Computed values

We ran r2SCAN+rVV10//rev-vdW-DF2 on the reaction MoOCl4* → MoOCl3* + Cl* on Mo(110) precovered with 23.2 B per nm² (1.12 nm² cell) (remark: the same calculation in rev-vdW-DF2 missed its lab check on clean surfaces' barriers) and found that its reverse activation barrier from the separately adsorbed products is 2.20 eV and its energy of the transition state relative to the gas-phase reactant is -2.12 eV.